Simulation summary

Compound	System	Method	Remark	Harmonic wavenumber [cm-1]
wurtzite GaN	Na_Ga, charge -2, C3v symmetry, local vibrational mode: the highest of 7, mostly of atoms other than the defect's Na, 2-fold degenerate	r2SCAN meta-GGA	may lie within the host's longitudinal optical band	784